AgGeTeO<sub>6</sub> (space group No. 15) | r2SCAN meta-GGA | [10−1] hole mass: 1.6 mₑ | b-axis hole mass m<sub>h</sub>,b: 2.0 mₑ | effective hole mass along a direction tilted 26° from the normal to the b–c plane: 16 mₑ
CsRb(BH4)2 (space group P-3m1) | HSE06 hybrid DFT | computed min. direct gap: 7.51 eV | computed E<sub>g</sub> (with SOC): 7.47 eV
Ag3P11 (space group Cm) | r2SCAN meta-GGA | effective mass of holes at 12° to the c-axis: 0.24 mₑ | effective hole mass along a direction tilted 12° from the normal to the b–c plane: 0.51 mₑ | b-axis hole mass m<sub>h</sub>,b: 0.68 mₑ
Ca2ZnSi2O7 (space group P-421m) | r2SCAN meta-GGA | valence-band separation E<sub>v1</sub> − E<sub>v2</sub>: 0.00 eV